r2SCAN run on AcFBrI, neutral I-on-Br antisite defect (I_Br) in a sheet, simulation box of 36 atoms (remark: doubtful) finished: E_vac − E_VBM = 7.01 eV
r2SCAN run on InGaNAs (No. 26), (110) surface, 9.9 Å thick finished: E_vac − E_VBM = 5.33 eV
vdW-DF-cx run on LuScO3 (No. 62), (100) surface, 8.4 Å thick finished: E_vac − E_VBM = 5.76 eV
WC run on ordered Mg0.25Hg0.75Se0.25Te0.75 (No. 160), (11-20) surface, 6.8 Å thick finished: E_vac − E_VBM = 5.22 eV
HSE06 run on Rb2NaMnF6 (No. 139), (100) surface, 11.7 Å thick finished: E_vac − E_VBM = 7.08 eV
HSE06 run on ordered In0.8Al0.2P0.2Sb0.8 (No. 44), (100) surface, 8.9 Å thick finished: E_vac − E_VBM = 5.09 eV
SOGGA run on ordered Ga0.6Al0.4Sb (No. 5), (100) surface, 9.7 Å thick finished: E_vac − E_VBM = 4.72 eV
HISS run on CaScAuTe3 (No. 11), (110) surface, 10.9 Å thick finished: E_vac − E_VBM = 5.07 eV
vdW-DF-C09 run on PtS2, neutral Pt-on-S antisite defect (Pt_S) in a sheet, simulation box of 36 atoms (remark: doubtful) finished: E_vac − E_VBM = 6.14 eV
N12 run on Bi2Sb4Se4Te5 (No. 8), atomically thin sheet, 2L (remark: doubtful) finished: E_vac − E_VBM = 4.53 eV
HSE03 run on TaVMo2O11 (No. 160), atomically thin sheet, 2L (remark: doubtful) finished: E_vac − E_VBM = 9.68 eV
r2SCAN run on RhPoBr, sheet finished: E_vac − E_VBM = 5.32 eV
HSE06 run on MgGa2SiN4 (No. 121), (100) surface, 11.4 Å thick finished: E_vac − E_VBM = 6.59 eV
PBEsol run on ordered In0.2Al0.8N (No. 82), (100) surface, 14.2 Å thick finished: E_vac − E_VBM = 5.83 eV
TASK run on CsHSe, (100) thin film, thickness: approx. 10 Å, indexing: ordered cell, substitution: Na for outermost Cs finished: E_vac − E_VBM = 5.06 eV
rVV10 run on CaO4Cl2 (No. 68), atomically thin sheet, 2L finished: E_vac − E_VBM = 4.92 eV